With r2SCAN meta-GGA, we obtain for the (001) NbMnP surface in Pnma (Nb-terminated, with P beneath) a vacuum work function of 4.06 eV. With r2SCAN meta-GGA, we obtain for the (010) TiW surface in Pmmn (TiW-terminated, with TiW beneath) a change in distance of the outermost W atoms from the slab midplane on relaxation of -0.08 Å.